zinc aluminate spinel
functional: r²SCAN
modulus of rigidity: 110 GPa
Young's modulus E: 282 GPa
measured: shear modulus = 95.1 GPa (gahnite, Voigt-Reuss-Hill average, Brillouin scattering), Young's modulus = 242 GPa (spinel, ceramic, fully dense)

CuMn(CO3)2 (space group P2/c, #13)
functional: r²SCAN+U
modulus of rigidity: 48 GPa
Young's modulus E: 125 GPa

Fe7Te2I10 (space group C2/m, #12)
functional: r²SCAN+U+rVV10
modulus of rigidity: 8 GPa
Young's modulus E: 22 GPa

MnFeAl2 (space group I4/mmm, #139)
functional: GGA-PBEsol
modulus of rigidity: 76 GPa
Young's modulus E: 197 GPa

CrMn2GeC (space group Cmcm, #63)
functional: r²SCAN
modulus of rigidity: 83 GPa
Young's modulus E: 206 GPa

K3Mn5Al2Ge2O18 (space group P1)
functional: r²SCAN+rVV10
modulus of rigidity: 38 GPa
Young's modulus E: 98 GPa

Ba2IrHO3 (space group Immm)
functional: r²SCAN
modulus of rigidity: 51 GPa
Young's modulus E: 133 GPa

TaNiB (space group P-62m, #189)
functional: r²SCAN
modulus of rigidity: 148 GPa
Young's modulus E: 379 GPa

CaSn2As2 (space group R-3m, #166)
functional: r²SCAN
modulus of rigidity: 33 GPa
Young's modulus E: 81 GPa

Sr7Ta4V2O21 (space group R32)
functional: r²SCAN
modulus of rigidity: 78 GPa
Young's modulus E: 199 GPa

CmSI (space group Pmmn, #59)
functional: r²SCAN+rVV10
modulus of rigidity: 13 GPa
Young's modulus E: 31 GPa

Tl2Hg3Te4 (space group C2/c, #15)
functional: GGA-PBEsol
modulus of rigidity: 12 GPa
Young's modulus E: 31 GPa

orthorhombic Gd2TiO5
functional: r²SCAN
modulus of rigidity: 66 GPa
Young's modulus E: 172 GPa

LiMn2Al (space group F-43m, #216)
functional: r²SCAN
modulus of rigidity: 61 GPa
Young's modulus E: 137 GPa

Rb3K(BF4)4 (space group Pm, #6)
functional: r²SCAN
modulus of rigidity: 8 GPa
Young's modulus E: 21 GPa

Sr2FeGaAsO3 (space group P4/nmm, #129)
functional: GGA-PBEsol
modulus of rigidity: 59 GPa
Young's modulus E: 148 GPa

MgPtF5 (space group P1, #1)
functional: r²SCAN
modulus of rigidity: 12 GPa
Young's modulus E: 29 GPa

Gd4MgMnCr2O12 (space group P-1, #2)
functional: r²SCAN+U
modulus of rigidity: 99 GPa
Young's modulus E: 253 GPa

Mo3N2H (space group P63/mmc, #194)
functional: r²SCAN
modulus of rigidity: 204 GPa
Young's modulus E: 512 GPa

NaAgFe2S4 (space group P21, #4)
functional: r²SCAN
modulus of rigidity: 11 GPa
Young's modulus E: 29 GPa

CoCO3 (space group R-3c)
functional: r²SCAN+U
modulus of rigidity: 61 GPa
Young's modulus E: 160 GPa

Mg4VO5 (space group R-3m)
functional: r²SCAN
modulus of rigidity: 116 GPa
Young's modulus E: 284 GPa

Ti2Si2O7 (space group C2/c, #15)
functional: r²SCAN+U
modulus of rigidity: 68 GPa
Young's modulus E: 180 GPa

LiCu2VO4 (space group I-42m, #121)
functional: r²SCAN+U+rVV10
modulus of rigidity: 26.7 GPa
Young's modulus E: 73.7 GPa